DFT results

| formula | symmetry | case | method | remark | result |
|---|---|---|---|---|---|
| MgCdZn$_{2}$S$_{4}$ | I-42m, tetragonal | $\mathrm{O_{S}}$, site fraction 1/20 | DD-PBE0 | - | theoretical widest gap in the density of states around E$_{F}$ 3.260 eV; theoretical energy of the lowest unoccupied state relative to the highest occupied state 3.260 eV |
| NaBaTa2O6 | C2/m | S substituting for O (site 2 of 2), 1 in 18 | HSE06 | - | near-Fermi-level density of states (DOS, window half-width ≈ 0.4 eV) 0.154 states/eV per atom |
| ZrS$_{2}$Br$_{2}$ | - | $\mathrm{S_{Br}}^{0}$ in a sheet, 30-atom supercell | r2SCAN+D3(BJ)-ATM | doubtful | IP 6.35 eV |
| InGa$_{3}$S$_{4}$ | R3m, rhombohedral | $\mathrm{Ga_{i}}^{0}$, 32-atom supercell, elemental reference states | rVV10 | - | formation energy 1.48 eV |
| MgLa2GeO6 | R-3 | Bi substituting for Ge, 1 in 7 | PBEsol | - | total magnetization of the cell 1 μ_B; max. atomic spin moment m$_{s}$ 0.174 μ_B |
| TiFeAl$_{2}$ | F-43m, cubic | - | ωB97X | - | theoretical band gap E$_{g}$ 5.03 eV |
| CdHgZn$_{2}$Te$_{4}$ | Amm2, orthorhombic | $\mathrm{Te_{i}}^{0}$, 32-atom supercell | r2SCAN | - | largest displacement of a host atom 1.456 angstrom |
| Zr$_{7}$TaC$_{4}$N$_{4}$ | Pm, monoclinic | $\mathrm{Va_{C}}^{0}$ (site 3 of 4), 32-atom supercell, elemental reference states | PBEsol | - | formation energy 0.51 eV |
| Sc$_{5}$InN$_{6}$ | Pmmm, orthorhombic | $\mathrm{N_{i}}^{0}$, 48-atom supercell | HISS | - | theoretical widest gap in the density of states around E$_{F}$ 1.799 eV; theoretical energy of the lowest unoccupied state relative to the highest occupied state 1.799 eV; total magnetization of the cell 1 μ_B; max. atomic spin moment m$_{s}$ 0.217 μ_B |
| Hf$_{2}$ZrIrN | Cmcm, orthorhombic | (110) facet, film thickness 12.4 Å | r2SCAN | - | near-Fermi-level density of states (DOS, window half-width ≈ 0.2 eV) 0.578 states/eV per atom |
| Na2ScAgCl6 | R3 | neutral Cl vacancy (site 1 of 2), 30-atom cell | PBEsol | - | mean radial displacement of the defect's first coordination shell (positive outward) 0.393 angstrom; largest displacement of a host atom 0.911 angstrom |
| NaMn$_{3}$O$_{6}$ | C2/m, monoclinic | (010) facet, film thickness 4.2 Å | PBEsol | - | E$_{surf}$ 1.40 J/m² |
| Zr$_{2}$SSe$_{3}$ | Pmn2$_{1}$, orthorhombic | sheet, thickness of 2 layers | rev-vdW-DF2 | - | E$_{vac}$ − E$_{CBM}$ 5.44 eV |
| Lu$_{3}$Te$_{2}$SeH$_{3}$ | R32, rhombohedral | - | DSH | - | theoretical band gap E$_{g}$ 2.29 eV |
| Cu$_{2}$NbVO$_{6}$ | R3, rhombohedral | - | HSE06 | - | theoretical band gap E$_{g}$ 1.90 eV |
| BaPdCl$_{4}$ | Pbcn, orthorhombic | - | mBJ | doubtful | theoretical widest gap in the density of states around E$_{F}$ 3.349 eV |
| Ta$_{2}$Pt$_{9}$Al | P4/mmm, tetragonal | - | SCAN | - | near-Fermi-level density of states (DOS, window half-width ≈ 0.4 eV) 0.587 states/eV per atom |
| Cs$_{2}$TlTiCl$_{6}$ | R-3, rhombohedral | $\mathrm{Va_{Cs}}^{0}$, 30-atom supercell | r2SCAN+rVV10 | - | total magnetization of the cell 2 μ_B |
| Sc$_{6}$RuCo | I4/mmm, tetragonal | (100) facet, film thickness 4.4 Å | r2SCAN | - | near-Fermi-level density of states (DOS, window half-width ≈ 0.2 eV) 0.874 states/eV per atom; spin polarisation in the vicinity of the Fermi level -4.81 %; max. atomic spin moment m$_{s}$ 1.292 μ_B |
| Cr3Si-type Nb$_{3}$Al | - | $\mathrm{Pb_{Al}}$, site fraction 1/8 | HSE06 | doubtful: it includes the strain energy of another functional's geometry | ΔE$_{sub}$ 0.89 eV |
| OsTe$_{2}$ | - | (010) film, around 13 Å in thickness | r2SCAN | - | theoretical band gap E$_{g}$ 0.00 eV |
| HfTi$_{2}$Mo$_{9}$ | Immm, orthorhombic | - | PBEsol | - | near-Fermi-level density of states (DOS, window half-width ≈ 0.4 eV) 0.688 states/eV per atom; G$_{VRH}$ 90.20 GPa; Hill-averaged Young's modulus 239.2 GPa; maximum phonon frequency at Γ (simulation cell) 288.9 1/cm; energy of mixing ΔE$_{mix}$ (reference states: TiMo$_{3}$ and HfMo$_{3}$, both in space group Immm) 4.876 meV per atom; VRH Poisson's ratio 0.326 |
| InBi$_{4}$Te$_{7}$ | P-3m1, trigonal | $\mathrm{Va_{Bi}}^{0}$ (site 1 of 2), 36-atom supercell, elemental reference states | SevenNet-l3i5 (machine-learned potential) | doubtful: it includes the strain energy of another functional's geometry | formation energy 1.20 eV |
| Zn$_{2}$InAl$_{3}$O$_{8}$ | P1, triclinic | $\mathrm{Ga_{Al}}$ (site 3 of 3), site fraction 1/6 | PBEsol | - | ΔE$_{sub}$ 2.93 eV |